First-principles data

Q: What does DFT-PBEsol give for MgCdZn4O6 in P3?
A: The theoretical band gap is 0.83 eV.